When the band of the S-H stretch of weakly hydrogen-bonded SH bonded to Ge (mixed with the S-H stretch of SH bonded to Ge; one mode per cell) at the reacting site before the step S-H* + Hf(NMe2)4 → S-Hf(NMe2)3* + HNMe2 on Ge(100)-(2×1) surface made up of H–Ge–Ge–SH dimers with all SH groups on one side of the row (1.3 nm² cell) is calculated with r2SCAN+rVV10 (remark: rough for a hydrogen-bonded group), the anharmonicity-corrected wavenumber (Morse model) is 2511 cm-1.

When niobium phosphide in I4₁md, no. 109 (NbAs-type structure, in shear on (001) along [110], other stresses relaxed) is calculated with r²SCAN (remark: this method missed its lab check), the theoretical shear strength at the first true-stress peak is 17.3 GPa and the theoretical strength as a fraction of the shear modulus (τ_th/μ) is 0.156.

We ran rev-vdW-DF2 on the transition state for N diffusion into Rh(100) (the most weakly bound atom of an adsorbed layer of 10.4 N atoms/nm² (6 per cell), with the others left on the surface, between its most stable site up to 2.15 Å deep and that 2.15 to 4.3 Å deep) (remark: a whole plane shifted sideways, so it may depend on the slab's size) and found that its N local-mode frequency, lower of two normal to the migration path, host frozen is 638 cm-1 and its N vib. freq. (fixed host, higher of 2 modes ⊥ to path) is 724 cm-1.

We ran r2SCAN+rVV10//rev-vdW-DF2 on the reaction Zr(CH3O)(MeCp)2(CH3)(g) + 3 Al(CH3)3(g) → ZrAl3(s) + 11/3 cyclo[C(CH2)CHCHCHCH](g) + CO(g) + 25/2 H2(g) (remark: this method missed its lab check, putting depositions too far uphill) and found that its ΔE_elec of reaction is 14.10 eV, its free energy of reaction, ΔG_r, at 200 °C and a partial pressure of 1 bar for each gas is 5.08 eV, its free energy of reaction, ΔG_r, at 300 °C and a partial pressure of 1 bar for each gas is 3.67 eV and its free energy of reaction, ΔG_r, at 400 °C and a partial pressure of 1 bar for each gas is 2.24 eV.

When polar o-HfO₂ co-doped on the cation sublattice with Sr (3.12%) and W (3.12%) (stress-free, one quasi-random Hf30SrWO64 cell, uniform polarization reversal through the tetragonal structure) is calculated with r²SCAN (remark: not checked against measurements; probably an upper bound; the tetragonal structure is distorted), the ΔE_sw (switching barrier) is 61.5 meV per formula unit.

When the V_{F}-V_{F} complex in calcium fluoride in Fm3̄m, no. 225 (in its lowest form at each charge) is calculated with r²SCAN (remark: the supercell may bias an open shell's anisotropy; not checked against measurements), the lowest principal value of the defect elastic dipole, q = -1, Fermi energy at the valence-band maximum (expansion positive) is 4.3 eV, the P_2 (principal elastic dipole components ordered P_1 ≤ P_2 ≤ P_3, positive = expansive), q = -1, E_F = E_VBM is 4.4 eV and the P_max(q = -1, E_F = E_VBM), largest eigenvalue of the elastic dipole tensor (positive = expansion) is 5.9 eV.

When the Zn_{Cu}-Zn_{Cu} complex in cuprite copper(I) oxide (in its lowest form at each charge) is calculated with r²SCAN (remark: the pair may not be bound; not checked against measurements), the lowest principal value of the defect elastic dipole, q = +2, Fermi energy at the valence-band maximum (expansion positive) is 0.8 eV, the P_2 (principal elastic dipole components ordered P_1 ≤ P_2 ≤ P_3, positive = expansive), q = +2, E_F = E_VBM is 1.8 eV and the P_max(q = +2, E_F = E_VBM), largest eigenvalue of the elastic dipole tensor (positive = expansion) is 2.0 eV.

When the recoil ejection of O from the surface of O-modified TiN(100) (N → 2 O, 8.4 per nm²), initially bare (kick along the outward normal to the O atom, which has 3 O-Ti bonds to the surface and lies 0.21 Å below the highest atom, 0.71 nm² cell at 0 K, one trajectory after a recoil of 11.51 eV) is calculated with r2SCAN molecular dynamics, the potential energy gain after 4.63 fs is 0.93 eV, the potential energy gain after 9.63 fs is 3.03 eV, the potential energy gain after 14.37 fs is 4.89 eV, the potential energy gain after 21.11 fs is 6.48 eV, the potential energy gain after 29.07 fs is 7.56 eV and the potential energy gain after 38.3 fs is 8.53 eV.

We ran LDA on ZrO₂ (polar orthorhombic Pca2₁) doped with Sr on 6.25% of the cation sublattice and charge-balanced by vacancies on 3.12% of O sites ((111) film at 0% biaxial strain, one quasi-random Zr30Sr2O62 cell, uniform polarization reversal with oxygen crossing the cation planes, through Pbcm) (remark: not checked against measurements) and found that its ΔE_sw (switching barrier) is 123.2 meV per formula unit, its reaction energy of polarization switching, E_final − E_initial, without dopant rearrangement is 0.0 meV per formula unit and its P_s = ΔP/2 along the c axis is 62.7 μC cm⁻².

We ran r2SCAN+rVV10 on the band of the bend of SiH bonded to three Si (2 modes per cell) beside the reacting site before the step H2O(g) → OH* + H* (at the two atoms of one dimer (bare Si and bare Ge)) on otherwise H-covered Si(001)-2×1 (2.4 nm² cell) and found that its lowest harmonic frequency in the band is 615 cm-1 and its highest harmonic frequency in the band is 623 cm-1.

When an O atom (bonded to C, and to Si of the surface) of intact adsorbed acetylacetone (enol) on bare Si0.5Ge0.5(100), with buckled dimers (p(2×2)) (coverage 0.82 per nm²) is calculated with r2SCAN on r2SCAN+rVV10 geometries (remark: one random arrangement of the alloy), the net Bader charge of the oxygen atom in the ground state is -1.40 e, the final-state partial charge on O from Bader analysis, including the charge of the core hole is -0.83 e and the adsorbate's uptake of Bader electrons in response to core ionisation (overstates the charge transfer) is 0.25.

When the gas-phase dissociative ionization e⁻ + MnCp(CO)2(CNMe) → MnCp(CO)2⁺ + CNMe + 2 e⁻ (CNMe: methyl isocyanide) is calculated with ωB97M-V//ωB97X-D3(BJ) (remark: far from the other functionals; the double hybrid and the other functionals disagree; a ground state's spin is unsure), the thermochemical reaction threshold ΔE(0 K) is 8.35 eV.

We ran RPBE-D3//r2SCAN+rVV10 on Mo(CO)₆(ads) on surface-fluorinated wurtzite-structure ZnO(101̄0) with 11.9 F per 100 Å² (coverage 0.75 per nm², intact) (remark: not checked against measurements; the surface is metastable, as it has a lower form) and found that its adsorption energy E_ads (negative = exothermic) is -0.52 eV.

We ran r2SCAN+rVV10//rev-vdW-DF2 on the reaction N2O* → NO* + N* on Ru(0001) precovered with 1.9 (MeCp) per nm² (1.59 nm² cell) (remark: not checked against measurements) and found that its reaction energy for separately adsorbed reactants and products is -2.25 eV.

We ran HSE06 on r2SCAN geometries on a Ga atom (bonded to 4 O; 3.90 Å from the defect) at interstitial H (charge -1; as H on metal; nearest metals In at 1.8 Å, Ga at 1.9 Å, Ga at 2.3 Å, In at 2.6 Å and Ga at 3.7 Å) in amorphous mixed oxide of indium, gallium and zinc in the atomic proportions 3:2:1 (remark: such values missed their lab check; a learned potential made the glass; usually not the lowest form at this charge; includes a lasting rearrangement of the glass) and found that its ⁷¹Ga NMR quadrupolar coupling parameter C_Q is 16.3 MHz.

We ran HSE06-D3(BJ)//r2SCAN+rVV10 on the etch reaction ZrF4(s) + NMe3(g) → ZrF4(NMe3)(g) of bulk ZrF₄ crystal in C2/c (remark: only r2SCAN+rVV10 has a lab check's verdict) and found that its overall reaction energy, normalised to the number of atoms removed is 1.17 eV.